First-principles data

Formula	Space group	System	Functional	Remark	Result
MoP	P-6m2	Sn on P's site	r²SCAN	not checked against measurements	solution energy of Sn relative to bulk Sn and bulk P 3.15 eV
Ti5Si3	P63/mcm	interstitial Cl, most stable site, Cl next to 6 Ti, Cl taken from Cl2 gas	r²SCAN+rVV10 on rescaled r²SCAN geometries	not checked against measurements	E_sol (no ZPE) -1.98 eV; zero-point-corrected dissolution energy (zero-point term from r²SCAN) -1.94 eV
added Co atom in a-Sc2O3	-	charge state 0, averaged over the lowest-energy site in each cell	r²SCAN	not checked against measurements; a learned potential made the glass	solution energy relative to bulk Co 2.20 eV; insertion energy relative to an isolated Co atom -2.42 eV
gold	#225	substitutional Ag dopant (Ag_Au)	r²SCAN	not checked against measurements	solution energy of Ag relative to bulk Ag -0.23 eV
titanium monosilicide	#62	Li at the Si position (Li_Si)	optB86b-vdW on r²SCAN geometries	not checked against measurements	solution energy of Li relative to bulk Li and bulk Si 2.13 eV
Ta5N6	P63/mcm	interstitial Bi	RPBE on r²SCAN geometries	not checked against measurements; it pushes an atom of Ta off its site	solution energy of Bi relative to bulk Bi 7.83 eV
vanadium nitride	#187	K at the vanadium position (K_V), chemical-potential range limited by precipitation of the pure elements or by vacancies forming spontaneously, without other compounds as competing phases	PBEsol on r²SCAN geometries	not checked against measurements; a structure wasn't relaxed in its final electronic state	solution energy of K under V-rich conditions, relative to bulk K 9.98 eV; solution energy of K under N-rich conditions, relative to bulk K 7.22 eV
RuSi	Pm-3m	Au on Ru's site	RPBE on r²SCAN geometries	not checked against measurements; may not be converged with the cell's size	solution energy of Au relative to bulk Au and bulk Ru 3.49 eV
zirconium diboride	#191	interstitial Au atom (Au_i)	optB86b-vdW on r²SCAN geometries	not checked against measurements; may not be converged with the cell's size; it pushes an atom of B off its site	solution energy of Au relative to bulk Au 8.83 eV
Ni2Al3	P-3m1	Mo on Ni's site	r²SCAN	not checked against measurements	solution energy of Mo relative to bulk Mo and bulk Ni 3.34 eV
ditungsten carbide	#162	Hf at the W position (Hf_W), chemical-potential range limited by precipitation of the pure elements or by vacancies forming spontaneously, without other compounds as competing phases	r²SCAN	not checked against measurements	solution energy of Hf under W-rich conditions, relative to bulk Hf -1.56 eV; solution energy of Hf under C-rich conditions, relative to bulk Hf -1.60 eV
ZrSi2	Cmcm	O trapped at a vacancy of Si, the lowest of the inequivalent Si sites, O next to 1 Si and 2 Zr, including the vacancy's formation, O taken from O2 gas, removed Si referred to the pure element	r²SCAN+rVV10 on rescaled r²SCAN geometries	not checked against measurements	E_sol (no ZPE) -1.72 eV; zero-point-corrected dissolution energy (zero-point term from r²SCAN) -1.69 eV
iridium oxide	#136	Mn at the O position (Mn_O)	r²SCAN	not checked against measurements	solution energy of Mn relative to bulk Mn and O2 3.73 eV
AlSc	#221	Ru at the Al position (Ru_Al), chemical-potential range limited by precipitation of the pure elements or by vacancies forming spontaneously, without other compounds as competing phases	RPBE on r²SCAN geometries	not checked against measurements	solution energy of Ru under Sc-rich conditions, relative to bulk Ru -1.52 eV; solution energy of Ru under Al-rich conditions, relative to bulk Ru -0.66 eV
dinickel silicide	#62	Os at the Si position (Os_Si), chemical-potential range limited by precipitation of the pure elements or by vacancies forming spontaneously, without other compounds as competing phases	r²SCAN	not checked against measurements	solution energy of Os under Ni-rich conditions, relative to bulk Os 1.98 eV; solution energy of Os under Si-rich conditions, relative to bulk Os 3.56 eV
molybdenum mononitride	#62	Ir at the Mo position (Ir_Mo)	r²SCAN	not checked against measurements; the perfect host can distort, which makes this less sure	solution energy of Ir relative to bulk Ir and bulk Mo 3.36 eV
dititanium nitride	#136	interstitial B atom (B_i), preferred site, B from B2H6 with H2 evolution	PBEsol on rescaled r²SCAN geometries	not checked against measurements	E_sol (no ZPE) 0.61 eV; zero-point-corrected dissolution energy (zero-point term from r²SCAN) 0.29 eV
CoSi2	Fm-3m	V on Si's site, rich limits set by the pure elements or spontaneous vacancies, ignoring other compounds	RPBE on r²SCAN geometries	not checked against measurements	solution energy of V under Co-rich conditions, relative to bulk V -0.58 eV; solution energy of V under Si-rich conditions, relative to bulk V 0.04 eV
added Co atom in a-Y2O3	-	defect charge +1, EF at mid-gap, mean over cells (lowest-energy site in each)	PBEsol on r²SCAN geometries	not checked against measurements; a learned potential made the glass; the glass settled further in some cells	solution energy relative to bulk Co 1.32 eV; insertion energy relative to an isolated Co atom -4.50 eV
palladium silicide	#189	Al at the Si position (Al_Si), lowest-energy inequivalent site, rich limits bounded by the elemental phases or spontaneous vacancy formation, competing compounds not considered	optB86b-vdW on r²SCAN geometries	not checked against measurements	solution energy of Al under Pd-rich conditions, relative to bulk Al -2.47 eV; solution energy of Al under Si-rich conditions, relative to bulk Al -0.45 eV
AlTiN2	#141	Be at the Al position (Be_Al), atomically ordered alloy	PBEsol on r²SCAN geometries	not checked against measurements	solution energy of Be relative to bulk Be and bulk Al 0.93 eV
tantalum disilicide	#180	Hf at the Si position (Hf_Si), chemical-potential range limited by precipitation of the pure elements or by vacancies forming spontaneously, without other compounds as competing phases	PBEsol on r²SCAN geometries	not checked against measurements	solution energy of Hf under Ta-rich conditions, relative to bulk Hf 1.08 eV; solution energy of Hf under Si-rich conditions, relative to bulk Hf 1.95 eV
rhodium silicide	#62	Pd at the Rh position (Pd_Rh), chemical-potential range limited by precipitation of the pure elements or by vacancies forming spontaneously, without other compounds as competing phases	r²SCAN	not checked against measurements	solution energy of Pd under Rh-rich conditions, relative to bulk Pd 0.53 eV; solution energy of Pd under Si-rich conditions, relative to bulk Pd -1.16 eV
niobium trialuminide	#139	Ta at the Nb position (Ta_Nb)	optB86b-vdW on r²SCAN geometries	not checked against measurements	solution energy of Ta relative to bulk Ta and bulk Nb 0.41 eV